crystal  system  functional  remark  result
reaction chd* → cyclo[CH2CHCHCHCHCH]* + H* on Ir(111) precovered with 3.1 acac per nm²  1.61 nm² cell, acac: acetylacetonate, chd: 1,3-cyclohexadiene  r2SCAN+rVV10//rev-vdW-DF2  the same calculation in rev-vdW-DF2 missed its lab check on clean surfaces' barriers; the layer has a lower arrangement that the search missed; the layer rearranges into a higher form than its reference, and a lower one may exist; the search may have missed a lower arrangement of the layer  activation barrier from the adsorbed reactant 0.52 eV; energy of the transition state relative to the gas-phase reactant 0.04 eV
H<sub>2</sub>O* dissociation to OH* + H* on CH<sub>3</sub>/Ru(0001) with 6.9 CH<sub>3</sub> species/nm²  surface cell area 1.02 nm²  optB88-vdW//rev-vdW-DF2  the same calculation in rev-vdW-DF2 missed its lab check on clean surfaces' barriers  activation barrier from the adsorbed reactant 0.59 eV; reverse activation barrier from the separately adsorbed products 0.87 eV; energy of the transition state less that on the clean surface, both relative to the gas -0.06 eV
elementary step SiClN(CH<sub>3</sub>)<sub>2</sub>* → N(CH<sub>3</sub>)<sub>2</sub>* + SiCl* over (Ni,Si)-terminated NiSi(010) indexed with b < a < c  -  RPBE//rev-vdW-DF2  -  activation barrier from the adsorbed reactant 0.24 eV
reaction Rh(hfac)(CO)2* → Rh(CO)2* + hfac* on Rh(211) precovered with 5.6 CO per nm²  1.78 nm² cell, hfac: hexafluoroacetylacetonate  r2SCAN+rVV10//rev-vdW-DF2  the same calculation in rev-vdW-DF2 missed its lab check on clean surfaces' barriers; the barrier may be too high, as the path starts above the reactants' lowest state; DFT didn't follow the whole path; the slab's lower magnetic state isn't used  activation barrier from the adsorbed reactant 1.32 eV; energy of the transition state relative to the gas-phase reactant -2.00 eV
the reaction Si3H8* → SiH3SiH2SiH2* + H* on Si-terminated tetragonal WSi2(112) precovered with 6.4 Br per nm²  1.24 nm² cell  rev-vdW-DF2  this method missed its lab check on clean surfaces' barriers; the surface itself rearranges; the layer has a lower arrangement that the search missed; the layer rearranges into a higher form than its reference, and a lower one may exist; the saddle is mainly another motion than the bond's breaking  activation barrier from the adsorbed reactant 1.12 eV
N<sub>2</sub>O* → NO* + N* on Cp-precovered Mo(110) (2.3 Cp/nm²)  surface cell area 1.75 nm²  RPBE//rev-vdW-DF2  an adsorbed state may be short-lived; it may split as it lands  activation barrier from the adsorbed reactant 0.45 eV
reaction Al(CH3)3* → Al(CH3)2* + CH3* on Al/Ni-terminated NiAl(110) precovered with 1.2 dmap per nm²  1.64 nm² cell, dmap: 1-dimethylamino-2-propoxide  RPBE//rev-vdW-DF2  the layer rearranges into a lower form than its reference; counts from the reactant's rearranged layer; the top may be too high, as its layer is in a higher form than the reactant's; the search may have missed a lower arrangement of the layer  activation barrier from the adsorbed reactant 0.74 eV
the reaction Hf(NH2)CpCl3* → Hf(NH2)CpCl2* + Cl* on Hf/N-terminated HfN(100)  -  rev-vdW-DF2  this method missed its lab check  activation barrier from the adsorbed reactant 0.46 eV
SiH<sub>3</sub>CH<sub>3</sub>* → CH<sub>3</sub>* + SiH<sub>3</sub>* on silicon-terminated tetragonal MoSi<sub>2</sub>(112) with 16.9 preadsorbed F/nm²  surface cell area 1.24 nm²  RPBE//rev-vdW-DF2  the surface itself rearranges; the layer has a lower arrangement that the search missed; the layer rearranges into a higher form than its reference, and a lower one may exist; may include a further rebuilding of the surface; the reactant is unbound in this method, so this means little  activation barrier from the adsorbed reactant 4.45 eV
reaction CH<sub>3</sub>NH* → CH<sub>3</sub>* + NH* on Al/Cu-terminated θ-CuAl<sub>2</sub>(101)  -  optB88-vdW//rev-vdW-DF2  the same calculation in rev-vdW-DF2 missed its lab check  activation barrier from the adsorbed reactant 1.98 eV
the reaction Al(CH3CH(CH2)CH3)(Cp)* → Al(Cp)* + CH3CH(CH2)CH3* on Al/Cu-terminated η2-CuAl(001) (axes b < c < a)  -  RPBE//rev-vdW-DF2  -  activation barrier from the adsorbed reactant 0.36 eV
the reaction CH3N(CH)NH2* → CH3NCH* + NH2* on W(110)  -  RPBE//rev-vdW-DF2  -  activation barrier from the adsorbed reactant 0.27 eV
the reaction Co(Me-amd)2* → Co(CH3NC(CH3)NCH2)(Me-amd)* + H* on Co/Si-terminated CoSi2(110)  Me-amd: N,N'-dimethylacetamidinate  rev-vdW-DF2  this method missed its lab check  activation barrier from the adsorbed reactant 0.98 eV; energy of the transition state relative to the gas-phase reactant -2.53 eV
CHC* dissociation to C2* and H* on C54-phase TiSi<sub>2</sub>(131) with mixed Si/Ti termination (indexed with a < b < c)  -  optB88-vdW//rev-vdW-DF2  the same calculation in rev-vdW-DF2 missed its lab check  activation barrier from the adsorbed reactant 0.98 eV
reaction Ru(dmbd)(CO)3* → Ru(dmbd)(CO)2* + CO* on Al-terminated RuAl(100) precovered with 1.9 CH3CH(CH2)CH3 per nm²  1.61 nm² cell, dmbd: 2,3-dimethylbutadiene  rev-vdW-DF2  this method missed its lab check on clean surfaces' barriers; the saddle has no imaginary mode on a rigid slab  activation barrier from the adsorbed reactant 0.57 eV; energy of the transition state less that on the clean surface, both relative to the gas -0.32 eV
reaction SiClOCH<sub>3</sub>* → SiOCH<sub>3</sub>* + Cl* on Si-terminated ZrSi<sub>2</sub>(021) (axes c < a < b)  -  optB88-vdW//rev-vdW-DF2  the same calculation in rev-vdW-DF2 missed its lab check  activation barrier from the adsorbed reactant 0.47 eV